ε-dititanium nitride (001) surface, 6.0-Å-thick slab by LDA (remark: doubtful: it includes the strain energy of another functional's geometry) → surface energy 3.14 J/m2
B2 nickel monoaluminide (Pm-3m, cubic) by WC → electronic density of states near the Fermi level (within about 0.2 eV) 0.424 states/eV per atom
gamma-TiCu (P4/nmm), (001) surface, 11.9 Å film by GGA-PBE → vacuum work function 4.14 eV
Sn2SiGe3 (Cm, monoclinic) by PBE+D3(BJ) → cell volume per atom 26.4 Å^3/atom
NbSiAs, slab cut parallel to the (100) plane, approx. thickness 10 Å, Ga instead of the outermost As by GGA-PBEsol → mean NN distance 2.570 Å, thickness t measured between outermost atomic centres 8.754 Å, substituent–host nearest-neighbor distance in the film 2.723 Å
AlInP2 (P-4m2, tetragonal) by HSE06 (remark: doubtful: it includes the strain energy of another functional's geometry) → AlP–InP mixing energy (F-43m endmembers as reference) 14.98 meV/atom
WMoN2 (11-20) surface (P3m1, trigonal), 8.8-Å-thick slab by r²SCAN → surface energy 1.29 J/m2
As4S3Se3 (Cm, monoclinic), two-dimensional crystal, thickness of 3 layers by PBE0@PBE (remark: doubtful) → conduction band minimum below the vacuum level 3.71 eV
Al3PAs2 (P3m1), S substituting for P, 1 in 4 by PBEsol0 → theoretical largest gap near EF 1.613 eV, theoretical gap between the highest occupied and lowest unoccupied levels 0.000 eV
SrAl2Si2 (11-20) surface (P-3m1, trigonal), 10.4-Å-thick slab by GGA-PBEsol → surface energy 0.89 J/m2
In2AlGaSe4, two-dimensional crystal by PBEsol+D3(BJ) → E_mix (reference: InGaSe2 and InAlSe2 sheets of the same type) -2.752 meV/atom
TiVO4 (I-4m2) by GGA-PBEsol (remark: doubtful: it includes the strain energy of another functional's geometry) → formation energy per atom -2.83 eV/atom
CaMg14Mn (Amm2, orthorhombic), C_i×, vs. pure elements, 32 atoms/cell by LDA (remark: doubtful: it includes the strain energy of another functional's geometry) → E_form 0.33 eV
copper chromium disulfide (CuCrS2) (R3m, rhombohedral), As_S (4-fold site), 1-in-14 replacement by GGA-PBEsol → a-axis lattice constant 3.472 Å, c lattice constant 18.14 Å, mean dopant–neighbour distance over the 4 closest atoms 2.365 Å, change in cell volume per atom 0.674 %
Ti3NbCN3 (R3m, rhombohedral) by GGA-PBEsol → a-axis lattice constant 3.018 Å, c lattice constant 29.68 Å, density 6.182 g cm⁻³, mean NN distance 2.118 Å, shortest interatomic distance d_min 2.105 Å
In3Sr (0001) surface (P63/mmc, hexagonal), 10.0-Å-thick slab by PET-OMAD-S (machine-learned potential) → surface energy 0.55 J/m2